Calculated properties

| Crystal | Space group | System | Method | Remark | Result |
|---|---|---|---|---|---|
| ScRu2P2 | I4/mmm | - | optB86b-vdW | - | density of electronic states g(E) within roughly 0.2 eV on either side of the Fermi level 0.399 states/eV per atom |
| intermetallic AgAuPdSn | F4̄3m | - | r2SCAN+rVV10 | - | density of electronic states g(E) within roughly 0.2 eV on either side of the Fermi level 0.326 states/eV per atom; average Fermi velocity 10.29 10⁵ m/s |
| Pd₆Ge₂Sb(101̄0) | P6̄2m | 18.5 Å thick | r2SCAN+SOC | - | density of electronic states g(E) within roughly 0.2 eV on either side of the Fermi level 0.213 states/eV per atom |
| CrN | I4/m | (110) surface, 15.9 Å film | DFT (LDA) | - | density of electronic states g(E) within roughly 0.2 eV on either side of the Fermi level 0.896 states/eV per atom |
| intermetallic YScIr(001) | Pnma | 4.3 Å thick | vdW-DF3-opt2 | - | density of electronic states g(E) within roughly 0.2 eV on either side of the Fermi level 0.782 states/eV per atom |
| intermetallic Ag₃Sn | - | (0001)-oriented film, ~7 Å thick, outermost Sn replaced by In | r2SCAN+rVV10 | doubtful | density of electronic states g(E) within roughly 0.2 eV on either side of the Fermi level 0.503 states/eV per atom |
| YRh2B2C | I4/mmm | - | DFT (LDA) | - | density of electronic states g(E) within roughly 0.2 eV on either side of the Fermi level 0.347 states/eV per atom |
| lanthanum palladium gallium germanide La₃PdGa₃Ge₂ | P6̄2m | - | MS0 | - | density of electronic states g(E) within roughly 0.2 eV on either side of the Fermi level 0.391 states/eV per atom |
| platinum palladium silicide PtPdSi₂ | Pmc2₁ | - | DFT (LDA) | - | density of electronic states g(E) within roughly 0.2 eV on either side of the Fermi level 0.249 states/eV per atom |
| Pd₅NiGeSi₂(010) | Amm2 | 11.3 Å thick | hybrid DFT (HSE06) | - | density of electronic states g(E) within roughly 0.2 eV on either side of the Fermi level 0.192 states/eV per atom |
| manganese nickel phosphide MnNiP | P4/nmm | (001)-oriented surface, 11.6 Å thick | DFT (LDA) | - | density of electronic states g(E) within roughly 0.2 eV on either side of the Fermi level 0.581 states/eV per atom; spin polarisation of the electronic states near the Fermi level 15.04 %; largest local spin magnetic moment μ_spin 4.052 μB |
| lanthanum cobalt silicide La₂CoSi | R3m | - | HISS | - | density of electronic states g(E) within roughly 0.2 eV on either side of the Fermi level 0.719 states/eV per atom; average Fermi velocity 3.270 10⁵ m/s |
| Zr6Ru5Pd | Immm | (001) surface, 6.9 Å film | vdW-DF3-opt2 | - | density of electronic states g(E) within roughly 0.2 eV on either side of the Fermi level 0.797 states/eV per atom |
| Zr₅NO₂ | - | (110)-oriented film, ~10 Å thick, indexed on the ordered crystal's axes | vdW-DF3-opt1 | - | density of electronic states g(E) within roughly 0.2 eV on either side of the Fermi level 0.692 states/eV per atom |
| VWAsP | Pmn2₁ | - | DFT (r2SCAN) | - | density of electronic states g(E) within roughly 0.2 eV on either side of the Fermi level 0.570 states/eV per atom |
| intermetallic IrRh₂Ni₂Al₅(110) | P4/mmm | 8.3 Å thick | DFT (PBEsol) | - | density of electronic states g(E) within roughly 0.2 eV on either side of the Fermi level 0.454 states/eV per atom |
| lithium radium silver arsenide LiRaAgAs₂ | I4̄m2 | - | r2SCAN+SOC | - | density of electronic states g(E) within roughly 0.2 eV on either side of the Fermi level 0.111 states/eV per atom |
| intermetallic Au₂Zn₂In | I4/mmm | - | r2SCAN+D3(BJ)+SOC | - | density of electronic states g(E) within roughly 0.2 eV on either side of the Fermi level 0.320 states/eV per atom |
| InAlPSb | P21/m | (010) surface, 9.9 Å film | r2SCAN+SOC | - | density of electronic states g(E) within roughly 0.2 eV on either side of the Fermi level 0.296 states/eV per atom |
| intermetallic V₃Mn(110) | Fm3̄m | 8.2 Å thick | DFT (PBEsol) | - | density of electronic states g(E) within roughly 0.2 eV on either side of the Fermi level 1.123 states/eV per atom |
| copper titanium telluride Cu₂TiTe₃ | P2₁/m | 2D sheet, layer number N = 1 | rVV10 | - | density of electronic states g(E) within roughly 0.2 eV on either side of the Fermi level 0.275 states/eV per atom |
| intermetallic MgCo₃Al₂ | - | (110)-oriented film, ~8 Å thick, outermost Al replaced by Ga | DFT (PBEsol) | - | density of electronic states g(E) within roughly 0.2 eV on either side of the Fermi level 1.144 states/eV per atom; spin polarisation of the electronic states near the Fermi level -65.48 %; largest local spin magnetic moment μ_spin 0.872 μB |
| η-AuSn₄(100) | Ccce | 6.6 Å thick | hybrid DFT (HSE06) | doubtful: the k-mesh, or the interpolation on it, may be too coarse | density of electronic states g(E) within roughly 0.2 eV on either side of the Fermi level 0.293 states/eV per atom |
| manganese aluminum silicide MnAl₆Si₂ | P6̄2m | (101̄0)-oriented surface, 5.9 Å thick | DFT (r2SCAN) | - | density of electronic states g(E) within roughly 0.2 eV on either side of the Fermi level 0.334 states/eV per atom; largest local spin magnetic moment μ_spin 1.751 μB |